When the band of the symmetric N-H stretch of weakly hydrogen-bonded NH2 bonded to Al (6 modes per cell) at the reacting site before the step N-H* + HfCl4 → N-HfCl3* + HCl on AlN(10-10) with all Al on-top sites singly occupied by NH2 and all N on-top sites by H (computational cell 0.9 nm² in area) is calculated with GGA-PBEsol, the mean length of the stretching bonds is 1.029 Å. When a C atom (in C7H11HfN; bonded to H, 2 C and Hf; one of 5 alike) of the adsorbed product of the step O-Hf(C5H5)(NMe2)2* + H → O-Hf(C5H5)(NMe2)* + HNMe2 (earlier: HfCp(NMe2)3 binds at O-H and loses NMe2 as HNMe2) on SiO2(101) (α-cristobalite, single SiOH: 4.9 nm⁻²) (coverage 0.61 × 10¹⁴ cm⁻²) is calculated with r2SCAN+rVV10 (remark: the product may have lower forms), the bond length C-H is 1.08 Å, the shortest bond length C-C is 1.42 Å, the longest bond length C-C is 1.43 Å, the bond length C-Hf is 2.40 Å and the height above the adsorbate-free surface's top heavy atom is 3.3 Å.